Simulation summary

optB86b-vdW on r²SCAN geometries gives Ta migration by the vacancy mechanism in TiAl3 in I4/mmm (on Al's site, paired with a vacancy of Al) (remark: not checked against measurements; a lower, disordered structure isn't counted; the host rearranges differently round the pair and the lone vacancy) a solute-vacancy binding energy (positive if they attract) of 0.37 eV.
RPBE//rev-vdW-DF2 gives the reaction MoO(OH)* + H* → MoO* + H2O* on Mo(111) (remark: the saddle is only one stage's, and another may be higher; DFT didn't follow the whole path) an activation barrier from the separately adsorbed reactants of 2.03 eV.